First-principles data

Crystal  Theory  Remark  Result
reaction Ru(CH3)Cp(CO)2* + O* → Ru(cyclo[CCHCHCHCH])(CH3)(CO)2* + OH* on Ru(0001)  harmonic transition-state theory on r2SCAN+rVV10//rev-vdW-DF2  the same calculation in rev-vdW-DF2 missed its lab check on barriers  log10 of the forward rate constant in s⁻¹ at 200 °C, per site at unit coverages 0.6; log10 of the forward rate constant in s⁻¹ at 300 °C, per site at unit coverages 2.8; log10 of the forward rate constant in s⁻¹ at 400 °C, per site at unit coverages 4.3; log10(k_rev/s⁻¹) at 300 °C, per site at unit coverages -5.7
surface reaction BH2Br_ads → BH2_ads + Br_ads on single-crystal Mo(321)  harmonic transition-state theory on RPBE//rev-vdW-DF2  -  log10 of the forward rate coefficient in s⁻¹ at 200 °C 12.7; log10 of the forward rate coefficient in s⁻¹ at 300 °C 12.7; log10 of the forward rate coefficient in s⁻¹ at 400 °C 12.7; log10(k_rev/s⁻¹) at 300 °C, per site at unit coverages -2.6; common logarithm of the reaction probability per molecule striking the surface from the gas at 300 °C 0.0